Calculated properties

AlB2-type TiB2 (space group P6/mmm), (10-11) surface, 8.1 Å film; r²SCAN; average DOS within approximately ±0.2 eV of the Fermi level 0.220 states/eV per atom